Simulation summary

HSE06 (partly with r2SCAN force constants) + T-matrix and Boltzmann transport gives Sn on the Hf site in monoclinic hafnium dioxide (P21/c, No. 14) (neutral, 1e20 defects/cm³, averaged over directions) (remark: the same calculation in r2SCAN missed its lab check; the host's anharmonic force constants fit less well than usual) a phonon thermal conductivity at room temperature with mean free paths limited to 20 nm by boundary scattering of 5.17 W m⁻¹ K⁻¹, a phonon thermal conductivity at room temperature with mean free paths limited to 100 nm by boundary scattering of 7.92 W m⁻¹ K⁻¹ and a phonon thermal conductivity at room temperature with mean free paths limited to 1000 nm by boundary scattering of 10.9 W m⁻¹ K⁻¹. transition-state theory on HSE06-D3(BJ)//r2SCAN+rVV10 predicts that the reaction O-H* + MoCl5 → O-MoCl4* + HCl at a full inhibitor layer of aniline (bound by aniline + OH* → C6H6N* + H2O; 4.5 per nm²), less one molecule per cell, on a-Al2O3 (7.2 OH/nm²) (1.11 nm² cell, gas at 10 Pa) (remark: not checked against measurements; a surface atom is drawn up, over an unknown barrier; an unconfirmed saddle; one patch of a glass that a learned potential made; the slab has a lower form; with estimated vibrations) has a log10 of the net rate per site in s⁻¹ at 250 °C, ignoring competing reactions of -12.8, a log10 of the net rate per site in s⁻¹ at 400 °C, ignoring competing reactions of -10.5 and a log10 of the net rate per site in s⁻¹ at 550 °C, ignoring competing reactions of -9.0. r2SCAN+rVV10 predicts that polar orthorhombic Hf0.5Zr0.5O2 (space group 29) with a cation-site Ti fraction of 6.25% (clamped to the polar phase's (111) plane at +2% biaxial strain, in its own lowest orientation, one quasi-random Hf15Zr15Ti2O64 cell) has an effective CN of O of 3.3 and a mean interatomic distance from O to its bonded neighbors of 2.129 Å. r2SCAN with semicore states gives a Zn atom (bonded to 5 O at 1.92 to 2.30 Å) in InGaZnO4 (amorphous, quench rate = 270 K/ps) (defect-free, quenched sample 4) (remark: such values missed their lab check; a learned potential made the glass) a ⁶⁷Zn C_Q of -31.7 MHz. optB88-vdW//rev-vdW-DF2 predicts that the surface reaction cyclo[C(C(C)(CH3))CHCHC(CO)CHCH](a) → cyclo[C(C(C)(CH3))CHCHC(C)CHCH](a) + O(a) on the Ru(10-11) facet (remark: the same calculation in rev-vdW-DF2 missed its lab check) has a forward activation barrier from the adsorbed reactant of 1.01 eV. PBEsol gives brittle cleavage along a (0001) sheet of Cd solutes occupying Co lattice sites in cobalt metal (Co) (P63/mmc, No. 194) (4.78 Cd per nm² or 1 per 4 primitive cells of the plane, neutral cell, cut between atomic planes 1.98 Å apart, with Cd in the crystal before cleaving) a partial charge on cadmium from Bader analysis of 0.03 e, a minimum Cd-Co distance of 2.457 Å, a Cd site moment, m(Cd) of 0.06 μB and an out-of-plane expansion at the sheet of 0.22 Å. r2SCAN+rVV10 gives the reaction Ni* + 2 Cl* + Hhfac(g) → NiCl(hfac)(g) + HCl(g) at the added Ni atom (originally bonded to 4 Cl) on NiCl2(10-14) with an extra NiCl2 formula unit (1.44 nm² cell) (remark: this method missed its lab check on which materials etch) a total reaction energy per atom removed of 1.18 eV. scalar-relativistic r2SCAN predicts that the scandium–rhenium neutral-atom pair in isolation (lowest electronic state found) has a HOMO energy at 0.3 Å of -3.73 eV, a HOMO energy at 0.35 Å of -4.62 eV, a HOMO energy at 0.4 Å of -4.47 eV, a HOMO energy at 0.45 Å of -4.34 eV, a HOMO energy at 0.5 Å of -4.17 eV and a HOMO energy at 0.6 Å of -4.06 eV. HSE06 on r2SCAN geometries gives an O atom (bonded to 3 Ga; 3.57 Å from the defect) at interstitial H (charge -1; as a hydroxyl; nearest metals Ga at 2.4 Å, Ga at 2.5 Å, Ga at 2.5 Å, Ga at 2.6 Å and Ga at 2.7 Å) in Ga2O3 in the amorphous state (remark: such values missed their lab check; a learned potential made the glass; metals trap two of the electrons, and in HSE06 such forms are almost never as stable as charge +1; includes a lasting rearrangement of the glass) a ¹⁷O NMR quadrupolar coupling parameter C_Q of 5.24 MHz. transition-state theory on ωB97M(2)//PBE0-D3(BJ) gives the gas-phase reaction GaH2(NHtBu) → GaH2(NH2) + Me2C=CH2 (remark: not checked against measurements) a log10[k∞(200 °C)/s⁻¹] of -21.1, a log10[k∞(300 °C)/s⁻¹] of -15.0 and a log10[k∞(400 °C)/s⁻¹] of -10.7. ωB97X-D3(BJ) gives gaseous MoCpCl2 (name: dichloro(cyclopentadienyl)molybdenum) a Hirshfeld partial charge on molybdenum of 0.51 e, a sum of Hirshfeld atomic charges over the C5H5 ligand of 0.09 e, a net charge on each Cl atom from Hirshfeld population analysis of -0.30 e, a spin population (Hirshfeld) of the molybdenum atom of 2.46, a sum of Hirshfeld atomic spin populations over the Cp ligand of 0.22 and an unpaired spin population on each chlorine from Hirshfeld analysis of 0.16. transition-state theory on r2SCAN+rVV10 gives the reaction AlMe2(OiPr) → AlMe(OiPr)* + Me* (AlMe2(OiPr) = isopropoxodimethylaluminium) at a full inhibitor layer of acetylacetone (enol) (bound by Hacac → C5H7O2* + ½ H2; 2.7 per nm²) on bare (110) face of tungsten (1.48 nm² cell, gas at 10 Pa) (remark: not checked against measurements; from a constrained structure, not a true saddle; the product can fall back, so it assumes a further step that takes 1 s; with estimated vibrations) a log10 of the net rate per site in s⁻¹ at 150 °C, ignoring competing reactions of -12.8, a log10 of the net rate per site in s⁻¹ at 250 °C, ignoring competing reactions of -13.4 and a log10 of the net rate per site in s⁻¹ at 350 °C, ignoring competing reactions of -13.8. HSE06 on r2SCAN geometries gives an O atom (bonded to 3 In and 1 Zn; 3.93 Å from the defect) at interstitial H (charge -1; as H on metal; nearest metals Zn at 1.7 Å, In at 1.9 Å, Zn at 2.3 Å, In at 2.7 Å and In at 3.3 Å) in amorphous In-Ga-Zn oxide (In:Ga:Zn = 3:1:1) (remark: such values missed their lab check; a learned potential made the glass; usually not the lowest form at this charge; includes a lasting rearrangement of the glass) a ¹⁷O NMR quadrupolar coupling parameter C_Q of 2.65 MHz. rev-vdW-DF2//r2SCAN+rVV10 predicts that the reaction N-H* + Hf(NO3)4 → N-Hf(NO3)3* + HNO3 at a full inhibitor layer of acetylacetone (enol) (bound by Hacac + NH2* → C5H7O2* + NH3; 3.4 per nm²), less one molecule per cell, on amorphous Si3N4 surface with 4.3 NH2 nm⁻² and 4.3 NH nm⁻² (1.16 nm² cell) (remark: not checked against measurements; its edge-sharing tetrahedra may be unusually reactive; one patch of a glass that a learned potential made; the slab has a lower form) has a reaction energy to the fully separated products, referenced to the separated reactants of 0.84 eV. r2SCAN predicts that interstitial W in Ni2Al3 (P-3m1) (remark: not checked against measurements) has a defect formation energy relative to the lowest-energy W site at the Ni-rich limit where a native defect becomes spontaneous of 0.00 eV, a defect formation energy relative to the lowest-energy W site at the Al-rich limit where a native defect becomes spontaneous of 0.00 eV and a formation energy relative to the most stable W site, at the midpoint of the chemical potential range of 0.00 eV. scalar-relativistic PBE0 gives the chlorine–scandium neutral-atom pair in isolation (lowest electronic state found, relative to the separate atoms) (remark: not checked against measurements) an interaction energy at a separation of 1 Å of 78.42 eV, an interaction energy at a separation of 1.1 Å of 52.19 eV, an interaction energy at a separation of 1.2 Å of 34.97 eV, an interaction energy at a separation of 1.3 Å of 22.14 eV, an interaction energy at a separation of 1.4 Å of 13.31 eV and an interaction energy at a separation of 1.5 Å of 7.144 eV. r2SCAN predicts that the oxygen vacancy complexed with NH in the vicinity of the SiO2/InGaZnO4 interface (both amorphous, model 2) (1.7 Å into the amorphous SiO2 from interface 1) (remark: one site in one model; this method missed its lab check) has a N-H bond length, charge state 0 of 1.017 Å, a nitrogen–hydrogen harmonic stretching wavenumber, charge state 0 of 3485 cm^-1, an anharmonic N–H stretching frequency, charge state 0 of 3339 cm^-1, a harmonic N–D stretching frequency, charge state 0 of 2547 cm^-1 and an anharmonic N-D LVM wavenumber, q = 0 of 2468 cm^-1. ωB97M-V//ωB97X-D3(BJ) predicts that MoO3 → MoO2 + O (gas phase) (remark: not checked against measurements) has a D_0 of 5.70 eV. r2SCAN + Boltzmann transport with a constant mean free path predicts that BaAu2In2 (Pnma, No. 62) (r2SCAN structure, axes b < a < c) (remark: this method missed its lab check; so anisotropic that a polycrystal's value can lie far from the mean) has an ordinary Hall effect (OHE) coefficient in a weak a-axis magnetic field at 295 K (negative for electrons) of 0.608 ×10⁻¹⁰ m³/C, a weak-field ordinary Hall coefficient at 295 K with the magnetic field along the b axis of 7.70 ×10⁻¹⁰ m³/C, an ordinary part of the weak-field Hall coefficient at 295 K for H//c (R_H < 0 if electron-like) of 1.73 ×10⁻¹⁰ m³/C and a directionally averaged low-field Hall coefficient R_0 at T = 295 K of 3.34 ×10⁻¹⁰ m³/C. r2SCAN on r2SCAN+rVV10 geometries predicts that Hf substituting for Ti at the 180° domain wall on (100) in tetragonal PbTiO3 (with a and b clamped to SrTiO3, charge 0, defect at (0.5, 0.5, 0.5) of the non-polar parent's cell, one defect per 65 Å² of wall) (remark: not checked against measurements) has a trapping energy of the defect at the domain wall, positive if attractive of 0.083 eV and an absolute difference in defect energy between the two domains of 0.000 eV. transition-state theory on rev-vdW-DF2//r2SCAN+rVV10 gives the reaction MoCl5 → MoCl4* + Cl* at a full inhibitor layer of pyridine (bound by pyridine → C5H4N* + ½ H2; 4.7 per nm²) on bare (111) face of copper (1.48 nm² cell, gas at 10 Pa) (remark: not checked against measurements; a product has no bond to the surface, and might desorb; each molecule is taken to wait as the bound ion; from a constrained structure, not a true saddle; the adsorbed precursor is ionized, so this holds only at about one per cell; the inhibitors move aside, over an unknown barrier; the product can fall back, so it assumes a further step that takes 1 s; the top may be a constrained point on the way into the layer; with estimated vibrations) a log10 of the net rate per site in s⁻¹ at 250 °C, ignoring competing reactions of -8.6, a log10 of the net rate per site in s⁻¹ at 400 °C, ignoring competing reactions of -6.8 and a log10 of the net rate per site in s⁻¹ at 550 °C, ignoring competing reactions of -6.8. HSE06 gives interstitial N in CuAu-ordered GaAlAs2 (P-4m2) (an ordered alloy) (remark: a lower state may be missing; a charge may not be stable; this method missed its lab check) a trap level E_t − E_v (+1/0) of 0.06 eV and a donor ionization energy (+1/0) of 1.79 eV. rev-vdW-DF2 predicts that C2H2 adsorbed on Mo(111) (remark: this method missed its lab check) has a ΔE_ads (negative for stable adsorption) of -3.49 eV and a reaction energy of formation from gaseous CH4 and gaseous H2 of 1.02 eV. HSE06-D3(BJ)//r2SCAN+rVV10 predicts that the reaction Zn(CO)2* + 2 F* → Zn vacancy + ZnF2(CO)2(g) at a top Zn atom (originally bonded to 5 F) on (110)-oriented ZnF2 surface (1.65 nm² cell) (remark: not checked against measurements; a state may be metastable) has a desorption energy of the volatile etch product of 2.78 eV. r2SCAN+rVV10 on rev-vdW-DF2 geometries gives an ordered monolayer of the alcohol C4H10O (R-OH → RO* + H*, R = butyl, H* on a surface anion) on TiO2 (anatase, (101) surface, no adsorbates) (2.58 molecules per nm², 1 per cell) (remark: not checked against measurements; protons moved, so the layer isn't quite the equation's product) a per-molecule reaction energy ΔE_r (from the uncoated surface and gaseous reactant, ΔE_r < 0 favorable) of -1.37 eV. scalar-relativistic r2SCAN predicts that the carbon–gallium neutral-atom pair in isolation (lowest electronic state found, classical scattering by the repulsive part of the potential, by centre-of-mass energy) (remark: not checked against measurements) has a momentum-transport cross section for collisions at 100 eV of 2.11 Å², a momentum-transport cross section for collisions at 300 eV of 1.15 Å², a momentum-transport cross section for collisions at 1000 eV of 0.547 Å² and a momentum-transport cross section for collisions at 3000 eV of 0.226 Å². r2SCAN-D4//ωB97X-D3(BJ) gives the gas-phase abstraction MoO2Cl2 + SiCl3 → MoO2Cl + SiCl4 (remark: the same calculation in ωB97M-V missed its lab check on activation energies) an enthalpy of the doublet transition state relative to the separated reactants at 298 K of -0.9 kJ/mol. transition-state theory on r2SCAN+rVV10 (no better than guessing on published processes) gives the initial uptake of trichloro(cyclopentadienyl)hafnium after the inhibitor bis(dimethylamino)dimethylsilane (100 Pa; a layer with a one-molecule gap in each cell wherever it stays) on clean Cu(111) compared with amorphous SiO2 with an OH density of 4.1 nm⁻² (precursor at 10 Pa) (remark: this method missed its lab check on sticking probabilities; first steps on ideal surfaces, not a film's selectivity; one patch of a glass that a learned potential made; the limits are for a further step that takes 1 s or no time; the slab has a lower form; this approach missed its lab check on selectivity; uptake on SiO2 may be too high) a lower bound on log10 of the ratio of uptake rates, Cu(111) to SiO2, at 150 °C of 2.4, a lower bound on log10 of the ratio of uptake rates, Cu(111) to SiO2, at 250 °C of -0.4, a lower bound on log10 of the ratio of uptake rates, Cu(111) to SiO2, at 350 °C of -2.3, an upper bound of log_10(r_Cu(111)/r_SiO2), r = uptake rate, at 150 °C of 5.3, an upper bound of log_10(r_Cu(111)/r_SiO2), r = uptake rate, at 250 °C of 5.3 and an upper bound of log_10(r_Cu(111)/r_SiO2), r = uptake rate, at 350 °C of 5.3. HSE06-D3(BJ)//r2SCAN+rVV10 gives the reaction SiHCl3(g) → SiHCl2* + Cl* (dissociative adsorption; SiHCl2 goes to the C atom and Cl to the Si atom) at two bonded surface atoms (bare Si and bare C) on otherwise hydrogen-covered 4H-SiC(11-20) (1.07 nm² cell) (remark: r2SCAN+rVV10 missed its lab check on barriers) a forward reaction barrier from the adsorbed state of 0.00 eV, a saddle-point energy relative to the separated reactants of -0.70 eV, a backward reaction barrier of 2.11 eV and an overall activation energy, largest rise from any state to a later one of 0.00 eV. harmonic free energies on rev-vdW-DF2 predicts that an adlayer of atomic O on Rh(111) (1.01 nm² cell) (remark: rough, and ignores reactions) has an equilibrium coverage at 200 °C and 10 Pa O2 of 13.9 per nm², an equilibrium coverage at 300 °C and 10 Pa O2 of 11.9 per nm² and an equilibrium coverage at 400 °C and 10 Pa O2 of 9.9 per nm². LDA predicts that Pca2₁ ZrO2 with 6.25% Fe on cation sites, compensated by vacancies on 1.56% of O sites (stress-free, one quasi-random Zr30Fe2O63 cell, uniform polarization reversal with oxygen crossing the cation planes, through Pbcm) (remark: the same calculation in r2SCAN+rVV10 missed its lab check; real films switch at far lower fields) has an ideal coercive field from the steepest point of the switching energy profile, forward of 13.7 MV/cm and an intrinsic coercive field from the maximum slope of the switching path, backward of 13.0 MV/cm. PBE0-D3(BJ)//ωB97X-D3(BJ) gives the Cu + CH3Cl product channel of the gas-phase CuCl + CH3 reaction (remark: the same calculation in ωB97M-V missed its lab check on activation energies) an enthalpy of the doublet transition state relative to the separated reactants at 298 K of 24.1 kJ/mol.